First-principles data

formula & symmetry & theory & net magnetic moment μ [μ_B/atom] \\
\hline
Sn$_{2}$NiLi & #164 & r2SCAN & 0.0 \\
PtBi2 & Fm-3m & r2SCAN & 0.0 \\